DFT results

Sc2Zr2Ag (space group I4/mmm); r²SCAN; elastic constant (C11) 134 GPa; elastic constant (C12) 39.2 GPa; elastic constant (C13) 67.8 GPa; elastic constant (C33) 108 GPa; elastic constant (C44) 47.5 GPa; elastic constant (C66) 11.6 GPa
MgNi2(SeO3)2Cl2 (space group C2/m); r2SCAN+U shifted to the HSE06 gap; onset of direct absorption at 1 per μm 4.74 eV; calculated onset above band gap 0.13 eV; onset of direct absorption at 10 per μm 5.05 eV; direct absorption at 589 nm 0.00 per μm; efficiency of an ideal solar cell 0.5 μm thick by direct absorption 0.0 %